{"compound": "NbTaAsP", "space_group": "Pmm2, #25", "system": "biaxial ε_∥ = -2%, (001) plane", "method": "SCAN", "density of states within about 0.2 eV of the Fermi level [states/eV per atom]": 0.124}
{"compound": "Pt5Ag", "space_group": "Cmmm", "method": "PBEsol", "volume [Å³/atom]": 15.2}
{"compound": "CdAg2SiTe4", "space_group": "I-42m, #121", "method": "r2SCAN", "remark": "without LO-TO splitting", "top optical phonon [cm-1]": 346}
{"compound": "1T-vanadium(IV) telluride", "system": "biaxial ε_∥ = -1.5%, (0001) plane", "method": "MS0", "net moment [μB/atom]": 0.46}
{"compound": "W4Nb3Mo intermetallic", "space_group": "Cm, #8", "system": "biaxial ε_∥ = -0.75%, (001) plane", "method": "r²SCAN+D3(BJ)", "density of states within about 0.2 eV of the Fermi level [states/eV per atom]": 0.454, "energy relative to the unstrained cell [meV/atom]": 2.270, "mean in-plane stress, positive in tension [GPa]": -2.881}
{"compound": "PtNiCu2Al4", "space_group": "Pmmm", "method": "PBEsol", "bulk modulus [GPa]": 158}
{"compound": "D019 Co3W", "system": "uniaxial [0001] strain of -3%", "method": "WC", "net moment [μB/atom]": 0.00}
{"compound": "CoNi3F4Br4", "space_group": "Cm", "method": "r2SCAN", "remark": "not the ground state; doubtful", "mean electron mass [m_e]": 3.34}
{"compound": "zinc gallium selenide Zn3Ga2Se6", "space_group": "R3, #146", "system": "uniaxial [0001] strain of +2%", "method": "r2SCAN", "lowest optical phonon at the zone centre (negative if imaginary) [cm⁻¹]": 56.18, "mean electronic relative permittivity": 6.486, "long-wavelength refractive index (mean over directions)": 2.547}
{"compound": "Fe2MnPd intermetallic", "space_group": "Cmmm, #65", "method": "BLYP", "remark": "not the ground state", "density of states within about 0.2 eV of the Fermi level [states/eV per atom]": 1.147, "mean Fermi velocity [10⁵ m/s]": 2.360, "spin polarisation near the Fermi level [%]": -62.26, "largest spin moment on one atom [μB]": 3.404}
{"compound": "cesium yttrium thallium telluride CsY2TlTe4", "space_group": "P-6m2, #187", "method": "HSE06", "volume [Å³/atom]": 37.2}
{"compound": "ZrPd2Ag intermetallic", "space_group": "I4/mmm, #139", "method": "PBEsol+DMFT", "largest lasting moment of a d shell in the paramagnet [μB]": 0.008, "largest instantaneous moment of a d shell [μB]": 0.727, "mass enhancement of the quasiparticles": 1.005}
{"compound": "Rb2ThCl4IBr", "space_group": "Cm", "system": "on the lattice of Cs2ThCl4IBr", "method": "PET-OMat-S (machine-learned potential)", "lowest optical phonon at the zone centre (negative if imaginary) [cm⁻¹]": 11.06}
{"compound": "VHfS2Te2", "space_group": "P-6m2, #187", "method": "HSE06", "theoretical band gap [eV]": 0.00}
{"compound": "Pb3CdSSeTe2", "space_group": "Cm, #8", "method": "r2SCAN", "volume [Å³/atom]": 31.8}
{"compound": "PbCuAsO4", "space_group": "P-1, #2", "system": "biaxial ε_∥ = -1.5%, (001) plane", "method": "r2SCAN", "static permittivity": 12.3}
{"compound": "LuAsS2", "space_group": "Cm", "method": "r2SCAN", "mean electron mass [m_e]": 0.38}
{"compound": "Ti5HfC3N3", "space_group": "P4mm, #99", "method": "r²SCAN+SOC", "energy of formation [eV/atom]": -1.49}
{"compound": "ZnCu2SiO4", "space_group": "I-4, #82", "method": "PBEsol", "remark": "without LO-TO splitting", "top optical phonon [cm-1]": 842}
{"compound": "ZnSrBaO2Br2", "space_group": "Cm, #8", "method": "r2SCAN", "static permittivity": 10.8}
{"compound": "Ti2TaW2N5", "space_group": "P3m1", "method": "r2SCAN", "energy of formation [eV/atom]": -1.04}
{"compound": "BaAlGaSn2 intermetallic", "space_group": "I-4m2, #119", "method": "PBEsol", "density [g/cm³]": 5.770, "mean distance to the nearest neighbour [Å]": 2.973, "lattice constant a [Å]": 4.741, "lattice constant c [Å]": 12.07, "mean distance from the Al site to its 4 nearest neighbours [Å]": 2.794}
{"compound": "zinc tantalum boride ZnTa3B8", "space_group": "P6/mmm, #191", "method": "PET-OMat-S (machine-learned potential)", "lowest optical phonon at the zone centre (negative if imaginary) [cm⁻¹]": -54.61}
{"compound": "scandium gallium aluminum nitride Sc2Ga2AlN5", "space_group": "R3m, #160", "method": "PET-OMat-S (machine-learned potential)", "bulk modulus [GPa]": 151}
{"compound": "barium magnesium cadmium germanide Ba2Mg3CdGe4", "space_group": "C222, #21", "method": "r2SCAN", "energy of formation [eV/atom]": -0.53}
{"compound": "cadmium zinc oxide Cd2Zn3O5", "space_group": "Cm, #8", "system": "uniaxial ε_[100] = +2.4%, ε_⊥ = 0", "method": "r2SCAN", "energy relative to the unstrained cell [meV/atom]": 4.857, "uniaxial stress, positive in tension [GPa]": 4.836}
{"compound": "osmium arsenide Os3As2", "space_group": "P-3m1, #164", "system": "+4.5% shear deformation between [0001] and [11-20]", "method": "PET-OMat-S (machine-learned potential)", "remark": "without LO-TO splitting", "top optical phonon [cm-1]": 268}
{"compound": "Ag3Al5", "space_group": "P2/m", "method": "PBEsol", "remark": "without LO-TO splitting", "top optical phonon [cm-1]": 327}
{"compound": "Ruddlesden-Popper dibarium stannate", "space_group": "I4/mmm, #139", "method": "GW (G0W0 from HSE06)", "theoretical band gap [eV]": 5.10}
{"compound": "InScGaAl2N5", "space_group": "Cm", "method": "PBEsol", "static permittivity": 10.9}
{"compound": "titanium silver boride TiAgB", "space_group": "Cmcm, #63", "method": "PBEsol", "lowest optical phonon at the zone centre (negative if imaginary) [cm⁻¹]": 149.0}
{"compound": "ZrRhPdAu", "space_group": "Pmmm", "method": "MACE-MPA-0 (machine-learned potential)", "bulk modulus [GPa]": 199}